Computed values

non-crystalline HfO2 layer over a non-crystalline In3GaZn2O8 underlayer, Ga atom (bonded to 4 O at 1.80 to 1.94 Å; 3.7 Å from the defect's centre; 1.1 Å into the amorphous In3GaZn2O8 from the interface) at an O vacancy with added 2 H (charge +4; 0.3 Å into the amorphous In3GaZn2O8 from the interface) in a stack / HSE06 (remark: one small model of the interface; includes a wider rearrangement of the stack; the passivant doesn't stay bonded at the defect) / IAO-derived net atomic charge q(Ga) in the ground state: 1.01 e
amorphous ternary oxide containing indium and gallium in a mole ratio of 1 to 1, O atom (bonded to 2 In and 2 Ga; to 1 In and 2 Ga without the defect; 3.08 Å from the defect) at an O vacancy (charge +2; the missing O was bonded to 3 In; nearest metals In at 2.7 Å, In at 2.7 Å, Ga at 2.8 Å, In at 2.9 Å and In at 3.2 Å) / r²SCAN (remark: not checked against measurements; a learned potential made the glass; without the cell's charged background, about 0.2 eV higher per unit of positive charge; with the core hole its sign may differ) / initial-state O 1s core-level binding energy shift relative to the O average in the defect-free film: 0.68 eV / initial-state oxygen 1s core-electron binding energy minus that of the same atom without the defect: 0.24 eV
cubic gold dialuminide [No. 225], bound Ar–vacancy pair, with the vacancy on the Al site,, Ar adjacent to 4 Au and 6 Al / r²SCAN / minimum Ar-Au distance: 2.82 Å / minimum Ar-Al distance: 3.14 Å / distance from Ar to the nearest ideal Al lattice site (vacant): 0.00 Å
O vacancy in the near-interface region of SiO2 on polar-face GaN, 2.8 Å into the amorphous SiO2 from interface 2, the N face, (000-1), of GaN against SiO2, total charge 0, reaction: Si-Si + H2 → Si-H + H-Si / HISS (remark: one path at one site in one model; not checked against measurements) / E_a,fwd: 1.08 eV / reverse reaction barrier: 3.28 eV / reaction energy: -2.19 eV
elemental silicon, Bi(Si)-N(i) associate, charge +1, spin 1/2, about Cs symmetry, nucleus: Si with 4 Si at 2.34 to 2.36 Å, 5.73 Å from the atom with the most spin, mean of 2 alike / DD-PBE0 on HSE06 geometries (remark: sensitive to the k-mesh; the isotropic part lacks core polarization) / isotropic HFCC of ²⁹Si: -8.03 MHz / anisotropic ²⁹Si hyperfine constant b (A∥ = a + 2b): -1.05 MHz
clean (010) surface of β-Ga2O3, F atom (bonded to 2 Ga of the surface) of reacted HF (split into F (on Ga) and H (on O)), 0.73 nm⁻² coverage / HSE06 ΔSCF on r2SCAN+rVV10 geometries (remark: not checked against measurements; the surface is metastable, as it has a lower form; other products may be lower) / F 1s binding energy shift relative to F bonded to H in gas-phase HF: -2.96 eV
cubic wolfram [No. 229], S randomly substituted for W, N_defects/N_sites = 6.0/100 / GGA-PBEsol (remark: not fully relaxed) / atomic RMSD from ideal lattice sites: 0.11 Å / greatest principal strain in any simulation cell with respect to the perfect crystal of equal volume, uncertain by ≤2 points: 0.4 %
reaction Ni(CH2CHCH2)(Cp)* → Ni(CH2CHCH)(Cp)* + H* on Ni/Si-terminated NiSi(111) precovered with 4.3 I per nm², 1.16 nm² of surface per periodic cell / harmonic transition-state theory on RPBE//rev-vdW-DF2 (remark: the layer rearranges into a higher form than its reference, and a lower one may exist; any barrier to entering the layer is left out; may be too fast, as any rise to the separated fragments isn't counted) / log10 of the reactive sticking coefficient at 300 °C, neglecting site blocking by the layer: -20.2
rutile (titanium(IV) oxide), Y(Ti), net magnetization 1 μB (q = 0), 0 μB (q = -1) / HISS (remark: depends on the cell's size; the host also self-traps holes; such values missed their lab check) / vertical excitation energy from the VBM to the defect level, initial charge state 0: 2.39 eV
hydroxyl-covered monoclinic HfO2(001) with a bridging OH density of 7.6 × 10¹⁴ cm⁻², surface Hf atom (bonded to 6 O, and to N of the adsorbate; 1.0 Å below the adsorbate-free surface's top heavy atom; one of 2 alike) beside intact adsorbed Hf(NMe2)4, 0.95 nm⁻² coverage / HSE06 ΔSCF on r2SCAN+rVV10 geometries (remark: its lab check passed, but had no case like this; its calibration, in a metal, may not carry over; at best metastable, as a reacted form is lower; less sure for a transition metal in a compound) / Hf 4f7/2 binding energy (referenced to the vacuum level of the adsorbate-free surface, calibrated to one measured line): 21.26 eV
amorphous Zn2SiO4, reaction Zn-O + H2 → Zn-H + H-O of one molecule with one Zn-O bond, at one 3.4 Å bond picked for a low transition state, with the attacked Zn bonded to 3 O, and the leaving O to 1 Si and 1 Zn at angles of 107° and 120° to the bond / rev-vdW-DF2 on r2SCAN+rVV10 geometries (remark: the same calculation in r2SCAN+rVV10 missed its lab check on reaction energies; a learned potential made the glass; other bonds change too; the search is unsure in glasses with a metal; reducing the cations instead may be far more favourable; the attacked bond doesn't fully break; counted from a lower form of the glass) / reaction energy relative to the gas-phase molecule and the pristine glass (negative = exothermic): -0.01 eV
an N vacancy near the interface of amorphous Al2O3 on amorphous Si3N4, 1.8 Å into the amorphous Si3N4 from interface 2, at a site bonded to 3 Si / HSE06 (remark: one site in one model; this method missed its lab check) / isotropic part of the 29Si hyperfine tensor at the atom with the largest spin, charge state +2: -705.8 MHz
trigonal Ni2Al3 [No. 164], Pd dissolved, chemical potentials bounded by the elemental phases or spontaneous vacancy formation, competing compounds not considered / r²SCAN (remark: this method missed its lab check; this route is in doubt) / equilibrium E_a for Ni-vacancy-assisted diffusion from the ground-state site, Ni-rich: 4.69 eV / equilibrium activation energy Q for diffusion via Al vacancies in the Ni-rich limit, measured from its lowest-energy site: 3.19 eV / equilibrium activation energy Q for diffusion via Ni vacancies in the Al-rich limit, measured from its lowest-energy site: 3.10 eV / equilibrium E_a for Al-vacancy-assisted diffusion from the ground-state site, Al-rich: 6.92 eV
cubic tungsten mononitride [No. 221], bound S–vacancy pair, with the vacancy on the W site,, S coordinated by 3 W and 3 N, host N displaced from the lattice sites / PBEsol on rescaled r2SCAN geometries (remark: not checked against measurements; the lowest interstitial has a host atom off its site, which may take a high barrier to reach; in the undisturbed crystal it would dissolve less, bind to vacancies more strongly and perhaps move faster) / interstitial S–vacancy binding energy without zero-point correction (positive = attractive): 3.68 eV / S–vacancy binding energy (relative to interstitial S, positive for attraction, with r2SCAN ZPE correction): 3.68 eV
HfS2 in space group P-3m1 doped to 3.1×10²⁰ cm⁻³ with Nb on the Hf sublattice (2.08% of sites), bulk layered crystal, periodic array of neutral dopants, at the undoped r2SCAN+rVV10 lattice, site symmetry 2/m, no spin-orbit coupling / LAK on r2SCAN+rVV10 geometries (remark: not checked against measurements; another form is close in energy, and other methods may prefer it) / calculated mean energy of the second-lowest spin-majority Nb d level within the gap, measured from the valence-band maximum: 1.42 eV / calculated bottom of the second-lowest majority-spin Nb d level in the gap (above the valence band edge): 1.29 eV / calculated top of the second-lowest majority-spin Nb d level in the gap (above the valence band edge): 1.50 eV / filling of the second-lowest in-gap Nb d level (majority spin): 0.0 % / share on Nb of the second-lowest majority-spin Nb d level in the gap: 57 %
am-Ta2O5 with a surface OH concentration of 4.7 per nm², C atom (in C5H16NSi, which has no bond to the surface; bonded to 3 H and N; C-N 1.48 Å) of reacted SiMe3(NMe2) (turned into C5H16NSi (with H from the slab, with no bond to the surface)), 0.79 nm⁻² coverage / r2SCAN ΔSCF on r2SCAN+rVV10 geometries (remark: not checked against measurements; one small patch, and a learned potential made the glass; the surface is metastable, as it has a lower form; other products may be lower) / E_B(C 1s) − E_B(C 1s of C bonded to 3 H and one N in SiMe3(NMe2) gas): 0.80 eV / initial-state shift ΔE_init(C 1s) relative to C bonded to 3 H and N in a free Me3SiNMe2 molecule: 1.64 eV / C 1s XPS shift, final-state part (ref. C bonded to 3 H and 1 N in SiMe3(NMe2) gas): -0.84 eV
beta-trisilicon tetranitride [No. 176], Rh(Si), charge -2, spin 3/2, about Cs symmetry, nucleus: N with 3 Si at 1.74 to 1.76 Å, 2.95 Å from the atom with the most spin / HSE06 / PAW-sphere p spin population of the atom: 0.024 electrons
clean Ta(110), surface Ta atom (bonded to 10 Ta, and to Zn of the adsorbate; level with the adsorbate-free surface's top heavy atom; one of 3 alike) beside reacted ZnEt2 (split into C2H5Zn (on Ta) and C2H5 (on Ta)), 0.81 nm⁻² coverage / r2SCAN ΔSCF on r2SCAN+rVV10 geometries (remark: its lab check passed, but had no case like this; other products may be lower) / binding energy of the Ta 4f7/2 photoemission line (zero at the Fermi level, calibrated using one measured line): 21.88 eV / binding energy offset of the tantalum 4f7/2 photoemission peak from the substrate's own peak: 0.31 eV / initial-state component of the Ta 4f7/2 binding energy shift with respect to the substrate line: 0.42 eV / core-hole screening contribution to the Ta 4f7/2 BE shift relative to the substrate signal: -0.11 eV
oxidation by aqueous H2SO5 of the Si–H bond in SiGe modeled as a SiH2(GeH3)–H cluster, 3 more explicit waters, c(etchant) = 1 mol/L, etchant preassembled, oxidation in one step / ωB97M-V/C-PCM//B3LYP-D4 (remark: this method missed its lab check; B3LYP-D4 and ωB97M-V disagree, so the saddle may be misplaced; probably too high, as this functional overestimates saddles with a long O-O bond) / largest free energy barrier at 25 °C measured from the reactants or any preceding minimum: 158.2 kJ/mol / log10 of the pseudo-first-order Eyring rate constant per bond in s⁻¹ at 25 °C and 1 mol/L preassociated etchant: -14.9
c-boron nitride, B(N), charge +1, spin 1/2, about Cs symmetry, nucleus: N with 4 B at 1.55 to 1.57 Å, 2.54 Å from the atom with the most spin, mean of 2 alike / PBEsol on HSE06 geometries (remark: the ground state is unsure) / ¹⁴N isotropic hyperfine coupling constant: 5.59 MHz / axial part b of the ¹⁴N hyperfine interaction (A∥ = a_iso + 2b): 2.60 MHz / ¹⁴N NQCC: 0.22 MHz / net unpaired spin inside the atomic Voronoi polyhedron: 0.042 electrons
MoPt2-type WPt2 / r2SCAN + Boltzmann transport (remark: this method missed its lab check) / a-axis phonon-limited resistivity at 373 K: 11.7 micro-ohm cm / phonon-limited electrical resistivity along b at 373 K: 24.7 micro-ohm cm / ρ_ph along the c axis at 373 K: 46.5 micro-ohm cm / directionally averaged electron-phonon resistivity at 373 K: 20.3 micro-ohm cm
vacant O site near the interface of orthorhombic-phase Hf0.5Zr0.5O2(100) on amorphous Al2O3, 2.3 Å into the amorphous Al2O3 from interface 1, total charge +1, reaction: H in the O vacancy → the vacancy + H on a nearby anion / HSE06 + transition-state theory with a kT/h prefactor (remark: one path at one site in one model; the products have a lower arrangement; not checked against measurements) / common logarithm of the zero-point-corrected back-reaction rate in s⁻¹ at 125 °C: 2.7 / common logarithm of the zero-point-corrected back-reaction rate in s⁻¹ at 400 °C: 7.1
HNMe2 adsorbed on bare monoclinic ZrO2(001), undissociated, 0.93 molecules/nm² / r2SCAN+rVV10 (remark: the surface is metastable, as it has a lower form) / shortest adsorbate–surface N–Zr distance: 2.36 Å / largest change in C–N bond distance upon adsorption: 0.026 Å
amorphous ternary oxide containing indium and zinc in a mole ratio of 2 to 1, Zn atom (bonded to 4 O; 3.92 Å from the defect) at an O vacancy (charge +2; the missing O was bonded to 4 In and 1 Zn; nearest metals In at 2.3 Å, In at 2.3 Å, Zn at 2.4 Å, In at 2.4 Å and In at 2.5 Å) / r²SCAN (remark: such values missed their lab check; a learned potential made the glass; the sign means little, as η is near 1) / zinc-67 quadrupolar coupling C_Q: -18.5 MHz / η_Q: 0.91